crystal, method, "d(Hf_ads–N_surf), shortest [Å]", shortest bond from adsorbate Hf to surface Hf [Å], "d(C_ads–Hf_surf), shortest [Å]", "d(H_ads–Hf_surf), shortest [Å]", maximum Hf-C bond length within the adsorbate [Å], maximum C-C bond length within the adsorbate [Å]
Hf(CH3)2Cp adsorbed on Hf/N-terminated HfN(100), rev-vdW-DF2, 2.20, 3.13, 2.49, 2.22, 2.53, 1.44